First-principles data

r²SCAN predicts that As on the Pd site (11-fold site) in trigonal Pd2Ge [P31m] (sublattice concentration 1/18) has a density of states within about 0.4 eV of the Fermi level of 0.231 states/eV per atom.